Relaxed structures from a DFT study of these cases:
- an O vacancy with added 2 F near the interface of amorphous Hf0.5Zr0.5O2 on amorphous SiO2
- an O vacancy near the interface of amorphous Hf0.5Zr0.5O2 on amorphous SiO2

They can include metastable forms and reference structures, such as a clean host or a free molecule. Learned potentials proposed many of the starting structures, and made any amorphous part.

A periodic cell (F2Hf20O149Si35Zr20), relaxed in r2SCAN:
226
Lattice="11 0 0 0 11 0 0 0 24.4819" pbc="T T T"
O 7.044 3.652 0.074
Hf 8.037 7.325 0.111
Si 8.026 2.347 0.152
Zr 3.246 10.758 0.204
O 0.674 8.662 0.372
O 1.185 3.266 0.524
O 7.058 1.22 0.881
Hf 4.32 7.623 0.871
O 9.348 2.766 1.02
Zr 10.616 4.689 1.145
O 1.552 0.255 1.248
O 6.254 7.981 1.206
Hf 10.779 10.261 1.216
O 8.712 5.789 1.373
O 9.066 8.687 1.385
Zr 7.319 10.07 1.481
O 3.963 0.867 1.829
O 3.359 9.237 1.922
O 9.113 0.156 1.991
Zr 2.235 2.143 2.048
O 0.614 5.982 2.318
O 4.24 3.354 2.368
Hf 5.712 1.937 2.524
O 3.461 6.71 2.456
O 7.426 2.981 2.901
O 0.303 9.117 2.913
O 5.875 10.774 2.86
O 0.298 1.659 2.992
Hf 9.325 1.937 3.082
Hf 7.862 4.982 3.127
O 9.842 4.164 3.187
Hf 1.772 7.704 3.294
O 7.632 9.166 3.327
O 1.776 3.656 3.386
Zr 9.441 8.29 3.464
Zr 3.763 10.487 3.525
Zr 3.94 4.992 3.583
O 5.93 5.489 3.577
O 2.644 1.099 3.959
O 8.393 6.661 4.152
O 8.294 0.644 4.385
Zr 0.394 5.093 4.358
O 5.431 1.669 4.461
O 2.257 6.042 4.626
O 0.048 7.209 4.556
O 2.817 8.825 4.57
Zr 6.763 10.17 4.832
Hf 1.183 2.098 4.986
O 10.07 2.41 5.155
O 4.768 10.272 5.248
O 3.98 3.939 5.332
O 7.677 4.464 5.258
O 9.405 9.118 5.379
O 6.202 8.258 5.483
O 0.402 0.248 5.645
Zr 6.578 6.271 5.662
O 4.481 6.424 5.7
O 1.357 3.966 5.831
Zr 9.353 0.361 6.101
Hf 4.512 2.127 6.131
O 10.195 5.365 6.06
Hf 4.258 8.477 6.286
Zr 10.014 7.409 6.428
Zr 9.015 3.671 6.472
O 2.494 1.673 6.601
Hf 2.862 5.273 6.615
O 7.425 10.632 6.712
O 8.125 6.99 6.993
O 8.563 1.833 7.225
O 6.149 2.815 7.171
O 3.033 9.923 7.214
Zr 1.113 10.249 7.207
O 0.687 8.223 7.319
O 4.94 0.698 7.564
O 6.21 5.535 7.65
O 3.331 6.999 7.824
O 3.588 3.776 7.918
O 10.058 10.424 7.853
O 0.124 2.991 7.994
O 1.285 5.6 8.015
O 5.124 8.817 8.07
Zr 6.906 0.959 8.195
O 8.896 4.406 8.334
Zr 1.96 2.355 8.519
Hf 5.521 3.926 8.74
O 1.263 0.426 8.861
Hf 7.777 6.192 8.892
Hf 4.068 10.562 9.004
Zr 10.81 4.638 9.117
O 9.746 6.74 9.102
Hf 1.651 7.404 9.077
Hf 4.616 7.516 9.566
O 3.039 8.929 9.583
O 6.079 10.553 9.637
O 8.51 1.044 9.709
O 3.543 1.627 9.697
O 6.159 2.306 9.787
F 4.721 5.453 9.831
O 6.702 7.59 9.855
Zr 10.232 10.731 9.868
O 7.085 4.611 10.021
O 0.398 8.866 9.998
O 1.386 3.438 10.297
O 0.626 6.059 10.489
Hf 8.022 2.861 10.577
O 2.946 6.74 10.611
O 8.987 9.266 10.746
O 9.84 3.724 10.83
Zr 10.242 7.539 11.007
Zr 6.981 9.411 11.005
O 10.769 0.927 11.329
O 4.931 8.564 11.408
O 3.895 10.882 11.467
Hf 3.881 1.909 11.653
O 8.626 6.519 11.743
Hf 0.275 2.731 11.831
F 3.49 4.011 11.843
Hf 2.107 5.699 12.045
O 7.129 10.902 12.28
O 7.833 2.438 12.449
Si 4.068 9.56 12.374
O 2.14 1.763 12.623
O 0.604 7.147 12.639
O 5.37 1.806 12.904
O 7.083 8.172 13.02
O 2.665 9.111 13.044
Si 6.898 1.278 13.092
O 0.777 4.394 13.081
Si 8.19 6.963 13.217
O 3.188 6.325 13.569
O 5.074 9.8 13.65
O 9.47 7.703 13.909
O 0.165 2.336 14.042
Si 1.501 1.42 14.114
O 7.591 5.819 14.162
Si 0.014 7.227 14.167
O 1.138 10.868 14.238
Si 6.125 8.742 14.263
Si 1.917 9.471 14.448
O 7.319 1.035 14.639
Si 0.017 4.18 14.623
O 9.377 4 14.654
Si 4.196 6.276 14.805
O 5.344 7.435 14.76
O 4.838 4.779 14.888
O 0.114 5.846 14.925
O 0.822 8.395 14.909
O 2.642 1.827 15.154
Si 8.193 4.855 15.332
O 7.153 9.461 15.279
O 3.003 9.577 15.624
Si 7.678 10.943 15.758
O 7.026 3.914 15.949
O 0.592 3.784 16.104
Si 5.425 3.944 16.16
O 3.477 6.517 16.244
O 9.244 10.992 16.2
O 4.867 2.431 16.282
O 8.717 5.821 16.529
Si 3.377 1.908 16.596
O 0.387 1.307 17.042
O 6.9 0.273 17.132
Si 3.403 9.921 17.139
O 3.307 0.505 17.362
Si 0.908 2.842 17.357
O 4.948 9.585 17.374
Si 10.001 0.586 17.514
O 2.513 2.894 17.538
O 4.871 4.666 17.515
Si 4.263 6.168 17.619
O 5.586 7.074 17.77
Si 8.954 5.762 18.12
Si 6.194 10.246 18.137
O 2.547 9.07 18.196
O 9.145 1.729 18.297
O 10.34 6.479 18.535
O 8.806 4.247 18.622
O 7.121 8.992 18.576
O 10.252 10.437 18.626
O 0.22 3.281 18.755
O 3.261 6.525 18.827
Si 6.603 7.5 18.934
O 7.849 6.533 18.97
Si 9.668 3.011 19.145
Si 2.647 7.944 19.353
O 5.842 0.063 19.482
Si 10.67 7.198 19.95
O 1.18 7.703 19.88
Si 9.787 10.127 20.156
O 9.788 8.519 20.301
O 5.921 7.354 20.384
O 8.307 10.683 20.483
O 3.584 8.481 20.577
Si 6.859 0.356 20.704
O 9.489 2.804 20.74
O 7.024 1.946 20.877
O 10.466 6.116 21.147
O 10.803 10.879 21.186
Si 4.677 7.576 21.377
Si 8.176 2.747 21.685
O 3.923 6.217 21.81
O 7.636 4.221 22.042
O 6.163 10.769 22.032
Si 0.355 0.315 22.643
O 0.928 1.854 22.643
O 1.036 7.471 22.61
Si 10.655 6.556 22.704
O 5.326 8.345 22.661
O 2.524 4.102 22.854
O 5.118 4.166 22.884
O 1.657 10.265 22.944
Si 3.809 5.114 23.009
O 8.454 1.983 23.101
O 9.403 7.417 23.197
Si 6.09 9.677 23.19
Si 6.629 4.577 23.271
Si 1.547 8.668 23.531
Si 1.904 2.782 23.575
O 6.772 6.11 23.657
O 10.806 5.338 23.765
O 10.375 0.016 23.863
O 7.513 9.351 23.886
O 3.113 8.641 23.96
O 3.047 1.775 24.15
O 3.846 5.94 24.391
O 5.241 10.256 24.456

A periodic cell (F2Hf20O149Si35Zr20), relaxed in HSE06:
226
Lattice="11 0 0 0 11 0 0 0 24.4819" pbc="T T T"
O 7.016 3.65 0.093
Hf 7.998 7.349 0.149
Si 8.015 2.361 0.174
Zr 3.225 10.736 0.266
O 0.703 8.63 0.44
O 1.134 3.282 0.569
O 7.06 1.223 0.904
Hf 4.294 7.599 0.931
O 9.32 2.801 1.058
Zr 10.582 4.708 1.166
O 6.218 8.024 1.249
Hf 10.759 10.215 1.248
O 1.51 0.23 1.33
O 8.684 5.779 1.379
O 9.028 8.683 1.454
Zr 7.337 10.091 1.532
O 3.927 0.854 1.882
O 3.398 9.261 1.921
O 9.124 0.178 2.01
Zr 2.203 2.133 2.081
O 4.206 3.318 2.386
O 0.571 5.966 2.379
O 3.388 6.709 2.499
Hf 5.681 1.914 2.57
O 7.399 2.956 2.924
O 5.857 10.793 2.87
O 0.239 9.078 2.984
O 0.284 1.711 3.061
Hf 9.317 1.952 3.12
Hf 7.801 4.945 3.084
O 9.797 4.183 3.219
O 1.794 3.686 3.401
Hf 1.689 7.645 3.362
O 7.66 9.261 3.403
O 5.868 5.472 3.49
Zr 3.699 10.483 3.548
Zr 3.865 4.946 3.563
Zr 9.406 8.29 3.58
O 2.599 1.095 3.978
O 8.251 6.675 4.108
O 8.315 0.655 4.423
Zr 0.348 5.061 4.411
O 5.449 1.664 4.534
O 10.967 7.138 4.634
O 2.774 8.818 4.572
O 2.228 6.032 4.675
Zr 6.7 10.269 4.848
Hf 1.16 2.088 5.037
O 10.03 2.462 5.221
O 4.703 10.281 5.246
O 3.956 3.945 5.315
O 7.577 4.484 5.25
O 6.18 8.325 5.431
Zr 6.586 6.379 5.498
O 9.376 8.985 5.522
O 0.366 0.255 5.704
O 4.571 6.389 5.734
O 1.327 3.963 5.847
O 10.125 5.322 6.125
Zr 9.323 0.386 6.162
Hf 4.523 2.192 6.211
Hf 4.215 8.476 6.271
Zr 8.878 3.703 6.5
O 2.507 1.698 6.626
Hf 2.864 5.255 6.62
Zr 9.917 7.321 6.608
O 7.419 10.652 6.695
O 7.939 6.723 7.08
Zr 1.05 10.187 7.234
O 8.532 1.849 7.26
O 6.124 2.949 7.276
O 2.984 9.902 7.275
O 0.643 8.167 7.35
O 4.953 0.719 7.59
O 3.263 7.067 7.665
O 3.579 3.75 7.928
O 10.021 10.391 7.864
O 1.314 5.556 8.007
O 5.133 8.817 8.022
O 0.154 2.972 8.094
Zr 6.898 0.954 8.233
O 8.854 4.367 8.404
O 5.718 5.821 8.454
Zr 1.98 2.312 8.556
O 1.187 0.394 8.852
Hf 5.437 3.875 8.949
O 9.772 6.748 9.017
Hf 1.731 7.364 9.038
Hf 4.079 10.51 9.038
Zr 10.826 4.634 9.11
Hf 7.773 6.137 9.14
Hf 4.766 7.459 9.467
O 3.108 8.799 9.632
O 6.104 10.523 9.596
O 8.533 0.941 9.708
O 3.497 1.492 9.69
O 6.301 2.212 9.774
O 6.795 7.701 9.891
Zr 10.248 10.733 9.879
O 0.446 8.828 9.985
O 7.063 4.53 10.174
O 1.513 3.465 10.358
O 0.712 6.088 10.441
O 3.244 6.314 10.355
Hf 8.105 2.789 10.595
F 4.42 3.74 10.685
O 9.91 3.709 10.807
O 9.057 9.254 10.781
Zr 10.347 7.564 11.032
Zr 7.038 9.468 10.994
O 10.699 0.975 11.311
O 4.987 8.538 11.382
O 4.02 10.877 11.439
O 8.592 6.455 11.469
Hf 3.878 1.948 11.668
Hf 0.352 2.728 11.843
Hf 2.23 5.598 11.96
Si 4.143 9.553 12.348
O 7.152 10.913 12.3
O 7.857 2.421 12.466
O 2.109 1.571 12.573
F 3.16 3.851 12.58
O 0.858 7.135 12.551
O 5.374 1.798 12.912
O 7.17 8.142 12.931
O 0.677 4.464 13.019
Si 8.246 6.902 12.979
O 2.712 9.212 13.036
Si 6.899 1.281 13.112
O 3.329 6.395 13.416
O 9.647 7.659 13.404
O 5.146 9.729 13.639
O 0.243 2.377 14.022
O 7.769 5.819 14.04
Si 0.133 7.213 14.007
Si 1.533 1.402 14.107
Si 6.232 8.689 14.206
O 1.129 10.876 14.338
Si 1.945 9.491 14.441
Si 0.032 4.211 14.585
O 7.32 1.018 14.657
O 9.411 3.957 14.705
Si 4.273 6.277 14.695
O 5.495 7.363 14.71
O 4.854 4.763 14.808
O 0.819 8.406 14.812
O 0.054 5.895 14.86
O 2.693 1.849 15.105
O 7.26 9.42 15.217
Si 8.241 4.88 15.296
O 3.009 9.542 15.639
Si 7.711 10.911 15.747
O 7.034 3.979 15.883
O 0.665 3.863 16.056
Si 5.434 3.965 16.098
O 3.524 6.551 16.116
O 9.267 0.005 16.213
O 4.89 2.453 16.27
O 8.717 5.866 16.494
Si 3.393 1.934 16.562
O 0.378 1.386 16.997
O 6.916 0.192 17.115
Si 3.379 9.94 17.147
O 3.289 0.528 17.318
Si 0.924 2.907 17.314
O 4.867 4.707 17.433
O 4.911 9.609 17.444
Si 10.027 0.634 17.507
O 2.527 2.917 17.504
Si 4.253 6.203 17.522
O 5.563 7.105 17.748
Si 8.944 5.793 18.089
O 2.497 9.113 18.204
Si 6.179 10.251 18.174
O 9.163 1.759 18.303
O 10.319 6.503 18.544
O 8.807 4.272 18.572
O 10.33 10.507 18.631
O 0.224 3.341 18.71
O 3.213 6.545 18.701
O 7.051 8.989 18.684
O 7.827 6.543 18.93
Si 6.556 7.474 18.948
Si 9.678 3.058 19.125
Si 2.631 7.939 19.311
O 5.884 0.15 19.476
O 1.192 7.66 19.888
Si 10.664 7.216 19.956
Si 9.84 10.172 20.147
O 9.82 8.566 20.276
O 5.879 7.219 20.384
O 8.365 10.751 20.442
O 3.598 8.443 20.523
Si 6.914 0.402 20.693
O 9.498 2.884 20.728
O 7.061 1.987 20.906
O 10.425 6.162 21.172
O 10.844 10.88 21.218
Si 4.66 7.554 21.374
Si 8.206 2.798 21.704
O 3.872 6.237 21.872
O 6.252 10.773 22.01
O 7.644 4.258 22.082
O 0.991 7.505 22.636
O 5.334 8.382 22.605
Si 0.366 0.297 22.687
O 0.926 1.838 22.702
Si 10.615 6.588 22.732
O 2.521 4.084 22.913
O 5.113 4.183 22.882
O 1.67 10.255 23.017
O 8.487 2.036 23.124
Si 3.796 5.111 23.05
O 9.362 7.44 23.235
Si 6.077 9.708 23.176
Si 6.616 4.59 23.296
Si 1.876 2.783 23.642
Si 1.551 8.651 23.583
O 6.74 6.116 23.714
O 10.779 5.379 23.803
O 7.465 9.368 23.947
O 10.377 10.967 23.889
O 3.115 8.602 23.999
O 2.987 1.782 24.273
O 3.848 5.907 24.447
O 5.177 10.336 24.368

A periodic cell (Hf20O150Si35Zr20), relaxed in r2SCAN:
225
Lattice="11 0 0 0 11 0 0 0 24.4819" pbc="T T T"
O 3.847 5.867 0.007
O 7.015 3.676 0.08
Hf 7.97 7.367 0.135
Si 7.989 2.364 0.171
Zr 3.215 10.737 0.274
O 0.702 8.62 0.478
O 1.107 3.291 0.581
O 7.028 1.234 0.908
Hf 4.262 7.583 0.952
O 9.295 2.798 1.067
Zr 10.55 4.707 1.167
O 1.476 0.237 1.35
O 6.183 8.024 1.252
Hf 10.728 10.216 1.27
O 8.639 5.784 1.362
O 8.995 8.691 1.458
Zr 7.291 10.111 1.532
O 3.913 0.862 1.894
O 3.384 9.268 1.917
O 9.094 0.184 2.036
Zr 2.182 2.145 2.095
O 4.164 3.316 2.424
O 0.518 5.99 2.392
O 3.332 6.726 2.521
Hf 5.646 1.933 2.666
O 7.367 2.965 2.933
O 5.83 10.835 2.924
O 0.193 9.104 3.021
O 0.244 1.736 3.086
Hf 9.28 1.962 3.142
Hf 7.758 4.957 3.052
O 9.746 4.194 3.229
O 1.759 3.713 3.42
Hf 1.62 7.647 3.374
O 7.6 9.264 3.409
O 5.83 5.472 3.461
Zr 3.809 4.965 3.588
Zr 9.352 8.305 3.605
Zr 3.654 10.489 3.557
O 2.556 1.105 3.989
O 8.218 6.65 4.121
O 8.273 0.667 4.449
Zr 0.278 5.069 4.444
O 5.426 1.745 4.648
O 2.718 8.826 4.579
O 2.161 6.05 4.694
O 10.902 7.151 4.666
Zr 6.673 10.271 4.906
Hf 1.129 2.107 5.053
O 4.671 10.283 5.248
O 9.975 2.499 5.257
O 7.485 4.44 5.279
O 3.915 3.974 5.358
O 6.162 8.32 5.447
Zr 6.54 6.353 5.492
O 9.269 9.005 5.562
O 0.312 0.286 5.702
O 4.522 6.393 5.69
O 1.277 3.97 5.872
Zr 9.263 0.443 6.207
O 10.071 5.33 6.19
Hf 4.173 8.478 6.229
Hf 4.519 2.296 6.353
O 2.499 1.733 6.648
Zr 8.808 3.738 6.558
Hf 2.808 5.283 6.633
Zr 9.838 7.332 6.669
O 7.351 10.721 6.784
O 7.849 6.651 7.113
Zr 1.005 10.191 7.214
O 8.443 1.897 7.305
O 0.593 8.185 7.331
O 2.941 9.91 7.259
O 4.933 0.693 7.562
O 6.007 2.983 7.643
O 3.202 7.123 7.583
O 9.966 10.424 7.893
O 3.483 3.808 7.996
O 1.25 5.588 7.972
O 5.119 8.851 7.971
O 0.073 2.967 8.102
Zr 6.814 1.036 8.318
O 8.764 4.33 8.525
Zr 1.923 2.325 8.567
O 5.634 5.8 8.581
O 1.167 0.39 8.844
O 9.739 6.751 8.969
Hf 1.723 7.397 8.996
Hf 4.022 10.523 9.001
Zr 10.778 4.656 9.117
Hf 7.721 6.098 9.184
Hf 5.15 3.957 9.348
Hf 4.805 7.526 9.427
O 3.477 1.492 9.642
O 3.111 8.816 9.636
O 6.063 10.546 9.624
O 8.467 1.062 9.8
O 6.852 7.768 9.813
O 0.446 8.857 9.947
Zr 10.237 10.754 9.893
O 3.264 6.324 10.15
O 6.008 2.222 10.195
O 1.43 3.578 10.336
O 6.934 4.558 10.33
O 0.737 6.088 10.385
Hf 8.017 2.861 10.723
O 9.082 9.277 10.806
O 9.862 3.716 10.909
Zr 10.403 7.561 11.038
Zr 7.061 9.483 11.002
O 3.978 3.897 11.107
O 10.885 0.935 11.319
O 8.614 6.43 11.398
O 5.049 8.458 11.366
O 4.051 10.805 11.431
Hf 4.202 1.874 11.579
Hf 2.421 5.34 11.664
Hf 0.349 2.738 11.852
Si 4.208 9.473 12.326
O 7.244 10.911 12.336
O 2.368 1.895 12.535
O 0.959 7.111 12.455
O 7.918 2.421 12.595
Si 8.297 6.843 12.931
O 7.24 8.099 12.915
O 1.008 4.401 13.017
O 2.812 9.032 12.996
O 5.455 1.721 13.089
Si 6.992 1.234 13.224
O 3.49 6.06 13.198
O 9.723 7.558 13.347
O 5.227 9.67 13.61
Si 0.265 7.188 13.911
Si 1.76 1.488 14.013
O 0.378 2.354 14.004
O 7.808 5.743 13.973
O 1.392 10.934 14.107
Si 6.283 8.604 14.197
Si 2.032 9.478 14.348
O 9.582 3.977 14.545
Si 4.349 6.093 14.549
Si 0.222 4.207 14.554
O 5.512 7.257 14.62
O 7.444 0.918 14.746
O 4.982 4.601 14.737
O 0.831 8.467 14.703
O 0.255 5.885 14.801
O 2.833 1.913 15.111
Si 8.365 4.802 15.198
O 7.313 9.307 15.24
O 3.072 9.517 15.568
O 7.181 3.878 15.822
Si 7.847 10.774 15.793
O 3.524 6.379 15.937
O 0.743 3.845 16.065
Si 5.576 3.882 16.07
O 9.425 10.894 16.197
O 5.019 2.383 16.362
O 8.866 5.775 16.395
Si 3.487 1.917 16.592
O 0.477 1.354 17.003
Si 3.438 9.915 17.077
O 7.153 0.052 17.215
O 3.267 0.495 17.299
Si 1.008 2.884 17.324
O 5.008 4.724 17.35
O 5 9.693 17.31
Si 4.192 6.13 17.401
Si 10.126 0.588 17.5
O 2.618 2.915 17.524
O 5.346 7.195 17.762
Si 8.94 5.747 18.009
O 2.577 9.016 18.092
Si 6.221 10.211 18.201
O 9.245 1.729 18.267
O 3.06 6.39 18.533
O 10.241 6.54 18.537
O 8.857 4.242 18.553
O 0.287 3.323 18.712
O 7.672 6.433 18.664
O 10.401 10.478 18.653
O 6.945 8.907 18.825
Si 6.442 7.377 18.925
Si 9.733 3.031 19.109
Si 2.626 7.827 19.191
O 5.879 0.17 19.453
O 1.181 7.667 19.823
Si 10.65 7.223 19.944
Si 9.845 10.17 20.152
O 9.803 8.563 20.302
O 5.877 6.982 20.387
O 3.653 8.31 20.364
O 8.365 10.768 20.392
Si 6.917 0.428 20.667
O 9.525 2.868 20.716
O 7.075 2.015 20.871
O 10.428 6.158 21.157
O 10.827 10.877 21.242
Si 4.663 7.48 21.329
Si 8.223 2.807 21.688
O 3.81 6.242 21.916
O 6.271 10.818 22.003
O 7.663 4.274 22.068
O 5.327 8.414 22.489
O 0.969 7.517 22.634
Si 0.338 0.292 22.715
O 0.888 1.837 22.727
Si 10.6 6.586 22.721
O 2.5 4.079 22.923
O 5.11 4.188 22.858
O 1.65 10.254 23.047
O 8.476 2.039 23.117
Si 3.781 5.096 23.073
Si 6.062 9.713 23.132
O 9.346 7.439 23.228
Si 6.615 4.605 23.272
Si 1.539 8.64 23.606
Si 1.849 2.784 23.655
O 6.715 6.142 23.676
O 10.764 5.373 23.792
O 7.438 9.36 23.926
O 10.337 10.953 23.909
O 3.113 8.571 23.991
O 2.969 1.789 24.282
O 5.161 10.33 24.338
